Computed values

Formula  Space group  System  Functional  Remark  Result
neutral Rb atom interacting with a neutral Ru atom in vacuum  -  lowest-lying state found, measured from the free-atom dissociation limit  scalar-relativistic Hartree-Fock  not checked against measurements  interaction potential at an internuclear distance of 0.3 Å 9941.4 eV; interaction potential at an internuclear distance of 0.35 Å 6690.1 eV; interaction potential at an internuclear distance of 0.4 Å 4749.6 eV; interaction potential at an internuclear distance of 0.45 Å 3374.3 eV; interaction potential at an internuclear distance of 0.5 Å 2409.4 eV; interaction potential at an internuclear distance of 0.6 Å 1333.9 eV
HCl adsorbed on AlN(10-10), with one OH on each top Al and one H on each top N  -  coverage 1.08 per nm², reacted: split into Cl (unbound) and H (on O), 1 Cl-H bond opened  ωB97M-V//r2SCAN+rVV10  not checked against measurements; the surface is metastable, as it has a lower form  reactive chemisorption energy, gas-phase reference (negative = exothermic) -0.67 eV
Si(100)-(2×1):H with one H per dimer atom  -  reaction Ru(cymene)(chd) → Ru(cymene)* + chd (Ru(cymene)(chd) = (1,3-cyclohexadiene)(p-cymene)ruthenium), supercell area 1.18 nm², p_gas = 10 Pa  transition-state theory on optB88-vdW//r2SCAN+rVV10  r2SCAN+rVV10 missed its lab check on sticking probabilities; a lower path may exist; crowded by its periodic images; the adsorbed product is no minimum  log10 of the net turnover frequency in s⁻¹ at 150 °C, neglecting competing reactions -6.3; log10 of the net turnover frequency in s⁻¹ at 250 °C, neglecting competing reactions -5.4; log10 of the net turnover frequency in s⁻¹ at 350 °C, neglecting competing reactions -4.7; log10 of the net turnover frequency in s⁻¹ at 450 °C, neglecting competing reactions -4.2
elementary step CHCHC* → CCHC* + H* on the Si-terminated (210) surface of TiSi (cell with b < c < a)  -  -  optB88-vdW//rev-vdW-DF2  the same calculation in rev-vdW-DF2 missed its lab check  forward activation barrier from the adsorbed reactant 1.19 eV
tetragonal P42/nmc HfO2 with Y and Nb substituting 6.25% and 6.25% of the cations, respectively  -  εxx = εyy = -2% referred to the polar phase's (001) plane, this phase's own lowest-energy orientation, one SQS realization, Hf28Y2Nb2O64  HSE06 on r2SCAN+rVV10 geometries  not checked against measurements; the tetragonal cell is distorted, and is tetragonal only on average  calculated band-gap energy (counting any defect levels) 4.9 eV
SiC  #186  slip by 1/3[2-1-10] on the (0001) plane, 4H polytype, shuffle set  r2SCAN  not checked against measurements  unstable stacking-fault energy, relaxed only along the normal 4288 mJ/m²; normalised shear displacement at the peak of the γ-line, out-of-plane relaxation only 0.5; theoretical shear strength from the maximum slope of the γ-surface slip path, with relaxation only perpendicular to the slip plane 44.87 GPa
amorphous SiO2 with 4.1 OH per nm²  -  AlCl3 adsorbed, 1.45 nm² cell  r2SCAN+rVV10  not checked against measurements; one patch of a glass that a learned potential made; the reference surface relaxed to a lower form; the slab has a lower form  E_ads of the molecule (negative = bound) -1.88 eV
C54 TiSi2(001) / 2.6 O atoms per nm² / bcc Mo(110) junction  -  named from the bottom of the stack upward, surface meshes matched 4:11, strained up to 2% to fit, 13° angle between close-packed rows of adjacent crystals, a and c taken as the shortest and longest axes  r2SCAN  an idealized interface  areal Bader charge density of the O -4.1 e/nm²